Computed values

r2SCAN run on Y4Rh2InGe4 (space group C2/m, No. 12) finished: mean Bader atomic volume of yttrium = 16.0 Å3, mean Bader atomic volume of rhodium = 21.0 Å3, mean Bader atomic volume of indium = 29.2 Å3, mean Bader atomic volume of germanium = 22.6 Å3